At the PET-OMat-S (machine-learned potential) level, AuAg3 [P-3m1] shows a formation energy of -0.03 eV atom⁻¹.
At the r2SCAN+D3(BJ)-ATM level, a Zr atom occupying an Y lattice site (ZrY) (site 1 of 3) in Y3LaO6 [P3m1] (1 of 12 replaced) (remark: doubtful) shows a net spin magnetic moment per cell of 1 μ_B.
According to PBEsol, a neutral As vacancy (site 1 of 6) in InGa4AlAs6 [P3m1] (36-atom cell, from the pure elements) has a formation energy E_f of 3.11 eV.
According to PBEsol, a Fe atom occupying a Cr lattice site (FeCr) in rutile-type CrO2 (25% Fe doping) has a length of lattice vector a of 4.372 Å, a lattice parameter c of 2.856 Å, an average of the 6 shortest interatomic distances from the doping site of 1.872 Å and a volume change per atom of -2.174 %.
At the PBE0@PBE level, the (11-20) surface plane of YLaO3 [P3m1] (thickness t = 7.6 Å) shows a calculated energy band gap of 4.99 eV.
At the GW (G0W0 from PBE) level, GaNaTe2 [I4/mcm] (remark: doubtful) shows a calculated energy band gap of 0.75 eV.
According to r2SCAN, a neutral Cd-on-Ge antisite in Cd2GeSiO6 [R3] (40-atom cell) has a net spin magnetic moment per cell of 2 μ_B and a highest spin magnetic moment among all atomic sites of 0.220 μ_B.
According to PBEsol, AlScGa2P4 [I2_12_12_1] has a ρ of 3.236 g cm⁻³, a nearest-neighbor distance averaged over all atoms of 2.390 Å, a length of lattice vector a of 5.511 Å, a unit-cell parameter b of 5.581 Å, a lattice parameter c of 22.37 Å and an average bond length from Al to its 4 closest atoms of 2.374 Å.
According to r2SCAN+D4, BiTeI [P6_3mc] has a hole eff. mass (directional harmonic avg.) of 0.808 mₑ.
According to PET-OMat-S (machine-learned potential), PdNiPt6Si8 [Cm] has a cell volume per atom of 14.9 A^3/atom.
According to PBE, the (001) surface plane of PbSeO3 [P2_1/m] (thickness t = 6.4 Å) has a surface energy γ of 0.08 J m⁻².
At the PBEsol level, ordered RuGe0.5Si0.5 [P2_1] shows a Hill-averaged shear modulus G_H of 99.59 GPa and a modulus of elasticity (Hill average) of 258.4 GPa.
According to WC, Al2NiFe [Fm-3m] has a net spin moment of 0.09 μB/atom.
According to PBEsol, Ag8S3O [F-43m] has a cell volume per atom of 23.2 A^3/atom.
According to r2SCAN, a Zr atom occupying a Ta lattice site (ZrTa) in ordered LiTa0.5Nb0.5O3 [R3] (1 of 4 replaced) has a calculated largest gap near E_F of 3.929 eV and a calculated E_LUMO − E_HOMO of 0.000 eV.
At the r2SCAN level, N substituting for C (site 3 of 5) in TaSi4C5 [P3m1] (1 in 20) shows a substitutional energy of -1.63 eV.
At the revPBE level, Ta substituting for Hf in Sr2HfTiO6 [I4/m] (1 in 4) (remark: doubtful) shows a net spin magnetic moment per cell of 0.260 μ_B and a highest spin magnetic moment among all atomic sites of 0.046 μ_B.
According to r2SCAN, the (11-20) surface plane of SbTiO3 [R3m] (thickness t = 5.6 Å) has a nearest-neighbor distance averaged over all atoms of 1.909 Å, an extent of the slab's atomic coordinates along the surface normal of 6.600 Å and a shortest interatomic contact of 1.807 Å.
At the HSEsol level, a nanosheet of ordered Sc2Se0.5S2.5 (remark: doubtful) shows an ionization potential (IP) of 7.15 eV.
According to PBEsol, the (11-20) surface plane of TaHfSi2 [R-3m] (thickness t = 3.7 Å) has a nearest-neighbor distance averaged over all atoms of 2.469 Å, an extent of the slab's atomic coordinates along the surface normal of 2.415 Å and a shortest interatomic contact of 2.443 Å.
According to PBE, a W atom occupying a Ta lattice site (WTa) in PbTaSe2 [P-6m2] (11.1% W doping) (remark: doubtful) has a density of electronic states g(E) within roughly 0.4 eV on either side of the Fermi level of 0.321 states/eV per atom.
At the PBEsol level, a neutral Cd vacancy (VCd) (next to 4 Cd and 8 Os) in Cd3Os4Si3 [C2/m] (30 atoms/cell) shows a density of electronic states g(E) within roughly 0.4 eV on either side of the Fermi level of 0.656 states/eV per atom.
At the LDA level, Ru3Sc2ZrP3 [Amm2] shows a formation energy of -1.28 eV atom⁻¹.
According to PET-OMat-S (machine-learned potential), zinc blende ZnTe has a polycrystalline longitudinal sound velocity of 3.494 km s⁻¹, a S-wave velocity of the polycrystalline material of 1.867 km s⁻¹ and a Debye temperature from elastic constants of 200.9 K. Experiment gives it a longitudinal speed of sound of 3.8 km/s (298 K) and a Debye temperature of 223 K.